Simulation summary

When an O atom (bonded to 3 Ga; 2.87 Å from the defect) at interstitial H (charge +1; as a hydroxyl; nearest metals Ga at 2.4 Å, In at 2.6 Å, Ga at 2.7 Å, Zn at 2.9 Å and Ga at 3.2 Å) in amorphous In-Ga-Zn oxide (In:Ga:Zn = 1:3:2) is calculated with r2SCAN (remark: such values missed their lab check; a learned potential made the glass), the ¹⁷O NMR quadrupolar coupling parameter C_Q is 5.59 MHz and the electric field gradient asymmetry parameter is 0.33.
We ran LC-ωPBE-D3(BJ)/SMD//B3LYP-D4 with no outer waters and a literature proton hydration energy on the aqueous-phase conversion of [Cr(SO$_4$)(H$_2$O)$_5$]⁺ to [Cr(SO$_4$)(OH)(H$_2$O)$_4$] with release of H⁺ (ligand, in any protonation state: sulfate) (remark: the same calculation in ωB97M-V/SMD missed its lab check; the method's mean absolute error on like measurements is 4.1 log units) and found that its pK_a at 25 °C is 1.5.
When α-Ga$_2$O$_3$ (R-3c) doped with F on 4.17% of the O sites (2.6×10²¹ cm⁻³) (periodic array of neutral dopants, at the undoped r2SCAN lattice, site symmetry 2) is calculated with r2SCAN (remark: not checked against measurements), the average bond length around F is 2.136 Å, the distance from F to its closest neighboring atom is 2.008 Å, the largest distance from F to a nearest neighbor is 2.264 Å, the magnitude of the F off-centring from the lattice site is 0.13 Å and the mean radius R$_1$ of the replaced atom's first coordination shell in the dopant-free host is 1.999 Å.
We ran r2SCAN+rVV10 on the etch step (*O)SiF3 + COF2(g) → *OCOF + SiF4(g) (COF2 breaking the last Si-O back bond; once the site has reacted with 2 HF) on amorphous SiO2 with 4.1 F per nm² (at the Si that starts bonded to F at 1.56, F at 1.57, F at 1.57 and O at 1.60 Å, whose 1.60 Å bond breaks, 1.45 nm² cell) (remark: not checked against measurements; one patch of a glass that a learned potential made; one site of one small amorphous model; the surface is metastable, as it has a lower form) and found that its E$_{ads}$ = E(surface + reactant) − E(surface) − E(reactant) is -0.36 eV, its reaction energy from separated reactants to separated products is 0.11 eV, its rxn energy (sep. reactants → sep. products, best site found) is -0.40 eV and its energy change on forming the adsorbed products from the separated reactants is -0.32 eV.